DFT results

When a neutral Be atom on Ga's site in clean GaAs(001) beta2(2x4) (2.55 nm² cell) is calculated with rev-vdW-DF2//r2SCAN+rVV10 (remark: r2SCAN+rVV10 missed its lab check; a carrier lies partly on the slab's underside; may include the trapping of the dopant's carrier), the segregation energy from the sixth atomic layer to the second atomic layer (a fourfold site) (negative if favourable) is 0.57 eV, the segregation energy from the sixth atomic layer to the second atomic layer (a threefold site) (negative if favourable) is 0.27 eV and the segregation energy from the sixth atomic layer to the fourth atomic layer (negative if favourable) is 0.17 eV.